Computed values

alpha-ThNi₂P₂
functional: r²SCAN
6d orbital population per Th atom (occupied states): 2.8
5f orbital population per Th atom (occupied states): 0.7
Th 5f-band center vs. E_F (occupied states): -2.20 eV
3d orbital population per Ni atom (occupied states): 8.8
Ni 3d-band center vs. E_F (occupied states): -2.48 eV
3p orbital population per P atom (occupied states): 3.7

Rb2MnI2Cl4 [I4/mmm]
functional: r²SCAN+U+rVV10
3p orbital population per Cl atom (occupied states): 5.5
occupied Cl 3p band center relative to the valence band maximum: -2.81 eV

Ca₂Ir₅InSi₂ [P4/mbm]
functional: r²SCAN
3p orbital population per Si atom (occupied states): 2.8
Si 3p-band center vs. E_F (occupied states): -4.74 eV

Cs₂Sb₂OF₁₀ [P2/c]
functional: r²SCAN
5p orbital population per Cs atom (occupied states): 6.0
occupied Cs 5p band center relative to the valence band maximum: -4.29 eV
5s orbital population per Sb atom (occupied states): 0.6
occupied Sb 5s band center relative to the valence band maximum: -7.41 eV
5p orbital population per Sb atom (occupied states): 0.9
occupied Sb 5p band center relative to the valence band maximum: -4.15 eV

BeZnSi2As4 [I-4]
functional: r²SCAN
3d orbital population per Zn atom (occupied states): 10
occupied Zn 3d band center relative to the valence band maximum: -6.88 eV
3p orbital population per Si atom (occupied states): 2.4
4s orbital population per As atom (occupied states): 1.5
occupied As 4s band center relative to the valence band maximum: -11.15 eV
4p orbital population per As atom (occupied states): 3.8

Cs₂LiGaAs₂ [Ibam]
functional: r²SCAN+rVV10
5p orbital population per Cs atom (occupied states): 5.9
occupied Cs 5p band center relative to the valence band maximum: -9.55 eV
4s orbital population per Ga atom (occupied states): 1.1
occupied Ga 4s band center relative to the valence band maximum: -6.34 eV
4p orbital population per Ga atom (occupied states): 1.9
4s orbital population per As atom (occupied states): 1.6

Zr4InSnN2 [P-6m2]
functional: r²SCAN
5s orbital population per Sn atom (occupied states): 1.4
Sn 5s-band center vs. E_F (occupied states): -7.98 eV
5p orbital population per Sn atom (occupied states): 2.8
Sn 5p-band center vs. E_F (occupied states): -3.46 eV
2p orbital population per N atom (occupied states): 4.0
N 2p-band center vs. E_F (occupied states): -5.47 eV

Pt3AgB [R-3m]
functional: r²SCAN
5d orbital population per Pt atom (occupied states): 9.0
Pt 5d-band center vs. E_F (occupied states): -3.41 eV
4d orbital population per Ag atom (occupied states): 9.8
Ag 4d-band center vs. E_F (occupied states): -4.20 eV
2p orbital population per B atom (occupied states): 2.4
B 2p-band center vs. E_F (occupied states): -5.49 eV